Computed values

When SiH₃* on Si-terminated C54-TiSi₂(111) precovered by Ti* at 17.6 nm⁻² (in-plane cell area 1.36 nm²) is calculated with rev-vdW-DF2 (remark: this method missed its lab check on clean surfaces; the program warned about an electronic state; an adsorbed state may be short-lived), the formation energy (reference species: SiH₄(g), H₂(g)) is -2.10 eV and the weakening of adsorption relative to the clean surface (positive if weaker) is -1.69 eV.

We ran PBE0-D3(BJ)//ωB97X-D3(BJ) on the gas-phase dissociative ionization e⁻ + TaCl4(NEtMe) → TaCl3(NEtMe)⁺ + Cl + 2 e⁻ (remark: not checked against measurements) and found that its 0 K thermochemical threshold energy is 10.09 eV.

When an adatom of Te on free-standing monolayer 2H-WS2 is calculated with DFT-HSE06 (remark: such sites, shapes and spins missed their lab check), the height of the Te atom above the outermost atomic plane (q = 0) is 2.32 angstrom, the atomic charge of Te by Bader partitioning, total charge 0 is 0.04 e, the total spin magnetisation (q = -1) is 1 μ_B, the nearest-neighbor distance of the Te atom (to S) in the -1 charge state is 2.48 angstrom, the height of the Te atom above the outermost atomic plane (q = -1) is 2.52 angstrom and the atomic charge of Te by Bader partitioning, total charge -1 is -0.28 e.

When a regular O atom near the interface of amorphous Al2O3 on β-Ga2O3(-201) (3.4 Å into the amorphous Al2O3 from interface 2, total charge +1, reaction: O-H → H on another O, sought towards the channel's middle) is calculated with HSE06 + transition-state theory with a kT/h prefactor (remark: one path at one site in one model; the products have a lower arrangement; not checked against measurements), the log10 of the ZPE-corrected reverse rate constant in s⁻¹ at 125 °C is 10.1 and the log10 of the ZPE-corrected reverse rate constant in s⁻¹ at 400 °C is 11.5.

We ran r2SCAN+rVV10 on the Mo3 cluster on a (101)-oriented α-cristobalite SiO₂ substrate with an areal density of 4.9 Si-CH₃/nm² (putative global minimum, unreacted with the surface) (remark: this method missed its lab check; rests on an intact structure that is metastable against reacting with the surface) and found that its per-atom dissociation energy of the supported cluster into isolated adatoms is 1.47 eV, its energy required to detach a single atom from the cluster onto the bare surface as an isolated adatom is 1.81 eV, its formation energy per atom relative to the bulk metal is 4.28 eV and its mean adsorption energy per atom relative to free atoms (positive = exothermic) is 1.71 eV.

We ran LAK on r2SCAN geometries on an O atom (neighbours Ga at 1.85 Å (which has 4 O), Ga at 1.86 Å (4 O), Ga at 1.99 Å (4 O); 3.24 Å from the defect) at an O vacancy holding two H (charge +1; as one H on metal and a hydroxyl; the missing O was bonded to 3 Ga; nearest metals Ga at 1.9 Å, Ga at 1.9 Å, Ga at 2.5 Å, Ga at 3.3 Å and Ga at 3.5 Å) in amorphous Ga2O3 (remark: not checked against measurements; a learned potential made the glass; this form is never the stable one in HSE06) and found that its ¹⁷O isotropic hyperfine coupling constant is -149 MHz, its ¹⁷O hyperfine tensor eigenvalue closest to zero is -137 MHz, its principal ¹⁷O hyperfine coupling constant of intermediate magnitude is -137 MHz and its largest-magnitude principal component of the oxygen-17 hyperfine interaction is -172 MHz.

When the reaction HF(g) → HF(surface, split or whole) on β-Si3N4(0001) with 6.0 F and 6.0 NH per nm², after adsorbing 1.3 HF per nm² (1.50 nm² cell) is calculated with rev-vdW-DF2//r2SCAN+rVV10 (remark: not checked against measurements; a rebuilt layer, which a real surface needn't reach), the mean reaction energy between zero coverage and this coverage is -0.82 eV and the mean differential reaction energy over the coverage step from 0.7 per nm² to this coverage is -1.33 eV.

We ran r2SCAN+rVV10//rev-vdW-DF2 on the elementary step Mo(NH)I₃* → Mo(NH)I₂* + I* on β-Mo₂N(001) (Mo/N termination) (remark: the same calculation in rev-vdW-DF2 missed its lab check; the program warned about an electronic state) and found that its activation energy from the adsorbed reactant is 0.00 eV.

When the reaction Ir(MeCp)(chd)* + O* → Ir(cyclo[C(CH2)CHCHCHCH])(chd)* + OH* on Ir(211) (chd: 1,3-cyclohexadiene) is calculated with rev-vdW-DF2, the breaking C-H bond distance at the TS is 1.45 angstrom, the transition-state H–O distance for the bond being formed is 1.14 angstrom, the modulus of the imaginary harmonic frequency of the transition structure on a rigid slab is 1175 cm⁻¹, the net adsorbate charge at the transition state from Bader analysis is -0.50 e and the ZPE(TS) − ZPE(reactant state) is -0.09 eV.

We ran HSE06-D3//r2SCAN+rVV10 on MeNH2 adsorbed on Si(100)-(2×1), with one Cl on each dimer atom (undissociated, 0.85 molecules/nm²) (remark: not checked against measurements) and found that its E_slab+ads − E_slab − E_ads,free is -0.39 eV.

We ran scalar-relativistic r2SCAN on an isolated pair of neutral Ge atoms (lowest electronic state found, spin-unrestricted) and found that its S² expectation value at an internuclear distance of 1.2 Å is 0.00, its S² expectation value at an internuclear distance of 1.3 Å is 0.00, its S² expectation value at an internuclear distance of 1.4 Å is 0.00, its S² expectation value at an internuclear distance of 1.5 Å is 0.00, its S² expectation value at an internuclear distance of 1.6 Å is 0.00 and its S² expectation value at an internuclear distance of 1.8 Å is 2.01.

We ran RPBE on rescaled rev-vdW-DF2 geometries on Si-terminated NiSi₂(111) with subsurface interstitial C (2.0 carbon atoms per nm², in the most stable of the sites lying 2.58 to 5.16 Å under the surface) (remark: the same calculation in rev-vdW-DF2 missed its lab check on pure metals; a whole plane shifted sideways, so it may depend on the slab's size) and found that its absorption energy (C referenced to gas-phase CH₄ − 2 H₂, negative = exothermic) is 4.60 eV and its relative energy vs. surface C is 0.96 eV.